Calculated properties

amorphous In-Zn oxide (In:Zn = 1:1), defect-free | HSE06 ΔSCF on r²SCAN geometries (remark: such values missed their lab check; a learned potential made the glass) | change in the mean binding-energy difference O 1s less Zn 2p (relative to crystalline ZnO, highest of 4 quenched samples) -0.41 eV | between-sample variability (1 s.d.) of the shift in the mean O 1s binding energy referenced to Zn 2p, for 4 quenched samples 0.06 eV
amorphous InZnO_x (In/Zn = 1/3), defect-free | HSE06 ΔSCF on r²SCAN geometries (remark: such values missed their lab check; a learned potential made the glass) | change in the mean binding-energy difference O 1s less Zn 2p (relative to crystalline ZnO, highest of 4 quenched samples) -0.42 eV | between-sample variability (1 s.d.) of the shift in the mean O 1s binding energy referenced to Zn 2p, for 4 quenched samples 0.06 eV